DFT results

At the DD-PBE0 on HSE06 geometries level, a substitutional F impurity at the O site (F$_{O}$) in α-quartz GeO$_2$ (charge 0, spin 1/2, about C1 symmetry, nucleus: O with 2 Ge at 1.74 to 1.77 Å, 1.77 Å from the atom with the most spin) (remark: this charge is never the stable one) shows an isotropic part of the ¹⁷O hyperfine tensor of -85.7 MHz, an electron–nuclear dipolar coupling constant T for ¹⁷O (A∥ = A$_{iso}$ + 2T) of -20.3 MHz, a nuclear quadrupole coupling constant of ¹⁷O of -6.77 MHz and a ∫(ρ↑ − ρ↓) dV over the atom's Voronoi cell of 0.120 electrons.
According to r2SCAN with a full core hole, an O atom (neighbours Zn at 1.97 Å (which has 4 O), In at 2.10 Å (6 O), In at 2.16 Å (5 O), In at 2.31 Å (5 O)) in amorphous In-Ga-Zn-O (In:Ga:Zn = 3:1:2) (pristine, quenched model 1, 1 eV broadening, energies calibrated against the measured ZnO peak) (remark: not checked against measurements; a learned potential made the glass) has a maximum cross-section σ$_{max}$ of the 1st of 4 O K-edge absorption peaks of 1.05 Mb, a maximum cross-section σ$_{max}$ of O K-edge absorption peak 2 of 4 of 0.69 Mb, a photoabsorption cross-section σ at the 3rd of 4 O K-edge peaks of 0.78 Mb and a photoabsorption cross-section σ at O K-edge peak 4 of 4 of 0.37 Mb.
According to RPBE, Ru self-diffusion along the Σ7 (21-30)[0001] symmetric tilt grain boundary in hcp Ru (remark: the same calculation in r2SCAN missed its lab check) has an E$_f$(V_Ru) of 1.16 eV and an energy of formation of a Ru self-interstitial of 1.29 eV.
According to HSE06 on r2SCAN geometries, an O atom (bonded to 1 In and 3 Zn; to 1 In, 1 Ga and 2 Zn without the defect; 3.99 Å from the defect) at interstitial H (charge -1; as a hydroxyl; nearest metals Ga at 2.4 Å, Zn at 2.5 Å, Ga at 2.7 Å, In at 2.9 Å and Zn at 3.0 Å) in low-density amorphous InGaZnO$_4$ (5.53 g/cm³) (remark: such values missed their lab check; a learned potential made the glass; metals trap two of the electrons, and in HSE06 such forms are almost never as stable as charge +1; includes a lasting rearrangement of the glass) has a ¹⁷O quadrupolar coupling constant C_Q of 3.93 MHz.
According to DFT (r2SCAN), the exchange of a host Si atom with a neighboring Si vacancy in Mo3 Si1 [Pm$\bar{3}$n, cubic] (4.23 Å hop along (0.5, 0.5, 0.5) in fractional coordinates) (remark: not checked against measurements) has a migration energy E$_m$ of 7.20 eV.
At the PBE0-D3(BJ)//ωB97X-D3(BJ) level, the gas-phase ion-pair formation e⁻ + CH2FCH=CH2 → C2H3⁺ + CH2F⁻ + e⁻ (parent molecule: 3-fluoropropene) (remark: not checked against measurements) shows a thermochemical threshold at 0 K of 12.91 eV.
According to r2SCAN+rVV10, one Ne atom in amorphous SiO2 of ordinary density, built by bond switching (at one cell's lowest site, centred 3.11 Å from the nearest atom of the undisturbed glass, closest contact Ne to O 3.11 Å, at rest) (remark: the glass is a bond-switching model) has a highest harmonic vibrational wavenumber of the guest in the rigid glass of 50 cm^-1.
At the LC-ωPBE-D3(BJ)/SMD//B3LYP-D4 with no outer waters level, the aqueous conversion of [Co(C2H2O2S)(H2O)4] (octahedral, quartet, ligand bound by 1 carboxyl O and 1 thiol S) to [Co(C2H2O2S)(H2O)5] (octahedral, quartet, ligand bound by 1 thiol S) (balanced by liquid water; ligand, in any protonation state: thioglycolate) (remark: not checked against measurements) shows a standard Gibbs free energy change at 25 °C of 37.3 kJ mol⁻¹.
At the rev-vdW-DF2 level, Mo(OH)* dissociation to Mo* + OH* over Si-terminated Mo$_5$Si$_3$(110) (remark: this method missed its lab check; an earlier saddle may be higher) shows an activation energy (E$_a$) relative to the adsorbed reactant state of 0.93 eV.
At the rev-vdW-DF2 level, the reaction AlH3(N(CH3)3)* → AlH3* + N(CH3)3* on Al-terminated Al3Ti(110) (remark: this method missed its lab check) shows an activation energy (E$_a$) relative to the adsorbed reactant state of 0.57 eV and an E$_a$,app (from the gas-phase reactant) of -0.89 eV.
At the DFT-PBEsol level, Pd migration by the vacancy mechanism in Au [Fm-3m] (path: the lowest for long-range travel, on Au's site, paired with a vacancy of Au) (remark: a rival form or path lies close; this method missed its lab check) shows a ΔV$_m$ (> 0 if the migration barrier rises under compression) of 3.0 Å^3, a biaxial strain sensitivity of the activation energy for migration, (111) plane, tension positive, signed minimum over orientations of -21 meV/%, a dE_m/dε for in-plane biaxial strain, (111) plane (ε > 0 in tension, max. over orientations) of -20 meV/%, a lowest (signed) strain coefficient of the migration energy among orientations, under uniaxial tension along [100] of -62 meV/% and a maximum strain derivative of the migration barrier over orientations, uniaxial stress along [100] (tensile strain positive) of 27 meV/%.
According to binary-encounter-Bethe (BEB) theory on Hartree-Fock orbitals with an ωB97M-V threshold, gaseous Zr(OtBu)3 (name: tris(tert-butoxo)zirconium) (remark: not checked against measurements; Hartree-Fock's electronic state may differ from DFT's) has an electron-impact total ionization cross section (TICS) at 50 eV of 36.8 Å², an electron-impact total ionization cross section (TICS) at 70 eV of 39.7 Å², an electron-impact total ionization cross section (TICS) at 100 eV of 39.2 Å², an electron-impact total ionization cross section (TICS) at 200 eV of 31.6 Å², an electron-impact total ionization cross section (TICS) at 500 eV of 18.8 Å² and an electron-impact total ionization cross section (TICS) at 1000 eV of 11.5 Å².
At the r2SCAN+rVV10 level, polar orthorhombic (Pca21) Hf0.5Zr0.5O2 with Ge on 6.25% of the cation sites ((111) film at -2% biaxial strain, one quasi-random Hf15Zr15Ge2O64 cell) shows an average Bader charge of Ge of 2.53 e, an average Bader charge of Hf of 2.72 e, an average Bader charge of Zr of 2.69 e and an average Bader charge of O of -1.35 e.
According to HSE06 on r2SCAN geometries, a Zn atom (bonded to 4 O; 3.80 Å from the defect) at an O vacancy holding one H (charge +1; as H on metal; the missing O was bonded to 2 In and 2 Zn; nearest metals Zn at 1.9 Å, In at 2.1 Å, In at 2.3 Å, Zn at 2.9 Å and Zn at 3.5 Å) in amorphous In-Zn-O with In:Zn = 1:2 (remark: such values missed their lab check; a learned potential made the glass) has a zinc-67 quadrupolar coupling C_Q of 19.1 MHz.
At the DFT-PBEsol level, a substitutional Ge impurity at the C site (Ge$_{C}$) in 4H-SiC [P6$_3$mc, hexagonal] (polytype 4H, h site of the C sublattice, defect charge +1, spin moment 1 μ$_B$) (remark: rough, as its electronic state depends on the k-points; sensitive to a small gap between the defect's levels) shows a Ge self-force constant along the softest principal axis of 17.7 eV/Å², an on-site force constant of Ge along the intermediate principal axis of 22.1 eV/Å² and a Ge self-force constant along the stiffest principal axis of 24.3 eV/Å².
According to rev-vdW-DF2//r2SCAN+rVV10, the reaction SiH2Cl2(g) → SiH2Cl* + Cl* (dissociative adsorption; the two halves go to facing atoms of two dimer rows) at whichever two nearby dimer atoms give the lowest path (bare Ge and bare Ge) on clean Si(001)-(2×1) with the top three layers replaced by Ge (2.36 nm² surface cell) (remark: not checked against measurements) has a pre-reaction adsorption energy, negative when bound of -0.41 eV and a product energy referenced to the separated reactants of -0.90 eV.
At the r2SCAN+rVV10 level, a suspended 8-cation-layer-thick TiO$_2$ membrane cut parallel to the (100) plane of anatase (I41/amd) (2×1 supercell, 4 HCl adsorbed on each surface per 72 Å² cell) (remark: not checked against measurements) shows a ⟨q$_{Bader}$⟩ of cations in cation layer 1 (surface layer = 1, average of both faces) of 2.31 e, a ⟨q$_{Bader}$⟩ of cations in cation layer 2 (surface layer = 1, average of both faces) of 2.35 e, a ⟨q$_{Bader}$⟩ of cations in cation layer 3 (surface layer = 1, average of both faces) of 2.36 e and a ⟨q$_{Bader}$⟩ of cations in cation layer 4 (surface layer = 1, average of both faces) of 2.36 e.
According to harmonic transition-state theory on RPBE//rev-vdW-DF2, splitting off of C from adsorbed CCC, leaving adsorbed C2, on Si-terminated tetragonal MoSi$_2$(112) (remark: the surface itself rearranges) has a log10 of the forward rate coefficient in s⁻¹ at 200 °C of -6.3, a log10 of the forward rate coefficient in s⁻¹ at 300 °C of -2.9, a log10 of the forward rate coefficient in s⁻¹ at 400 °C of -0.6 and a common logarithm of the rate constant of the back reaction in s⁻¹ per site, at 300 °C and unit coverages of 6.7.
At the HISS level, As on O's site in β-Ga2O3 [C2/m] (on the O site with 4 Ga neighbours at a mean 2.01 Å, net spin 0 μB at charge +5 and 1 μB at charge +4) (remark: it has rearranged away from the named sites; the same atoms are lower as another defect; one charge is never the lowest (negative U); an unsure charge correction; the host also self-traps holes; such values missed their lab check) shows a PL FWHM (0 K, hole capture, initial charge +4) of 0.58 eV.
At the RPBE//PBE0-D3(BJ) level, the gas-phase reaction Al(CH3O)(CH3)2 → AlH(CH3)2 + HCHO (remark: the same calculation in ωB97M-V missed its lab check on main-group barriers; the saddle lies below the separated products) shows an enthalpy of activation at 298 K for a single step of 172.4 kJ mol⁻¹.
At the rev-vdW-DF2 level, *Ti(NH$_2$)Br$_4$ → *Ti(NH)Br$_4$ + *H on the N/Ti-terminated TiN(100) facet (remark: this method missed its lab check) shows an activation energy (E$_a$) relative to the adsorbed reactant state of 1.26 eV.
At the HSE06 band edges on the r2SCAN+rVV10 line-up level, a short-circuited WSi$_2$(110)/wurtzite GaN(0001)/WSi$_2$(110) capacitor (8 cation planes thick, tetragonal WSi2 strained to fit the film, abrupt single-domain model) (remark: this method missed its lab check; the electrode is strained by up to 6.1%; an electrode reconstructed; in GaN, electron barriers came out too high and hole barriers too low) shows a φ$_{Bn}$ at the interface where P points from the electrode into the film of 0.86 eV, a Φ$_n$ (P pointing toward the interface) of 1.78 eV, a hole barrier height for polarization directed away from the interface of 2.37 eV and a Φ$_p$ (P pointing toward the interface) of 1.45 eV.
At the DFT (r2SCAN) level, the Ti-Ti pair (Ti on Cu's site) in Cu [Fm-3m] (108-site supercell, 2.71 Å apart, on lattice sites 2.53 Å apart, sharing 4 host neighbours, parallel moments) (remark: this method missed its lab check on indium's pairs in Cu and Ag; the interaction reaches far, so further shells and periodic images may matter) shows a binding energy (positive for attraction) of -0.078 eV.
According to DFT (r2SCAN), Ga$_{i}$ diffusion in theta-Al$_2$O$_3$ (path: the lowest for long-range travel along one line, charge +1) (remark: a rival form or path lies close; not checked against measurements) has a diffusion barrier at -1.5% volume change under isotropic (hydrostatic) strain of 0.551 eV, a diffusion barrier at +1.5% volume change under isotropic (hydrostatic) strain of 0.608 eV, a migration energy at -2% biaxial strain in the (001) plane of 0.773 eV, a migration energy at +2% biaxial strain in the (001) plane of 0.512 eV, a migration energy at -1% strain under uniaxial stress along [100] of 0.562 eV and a migration energy at +1% strain under uniaxial stress along [100] of 0.588 eV.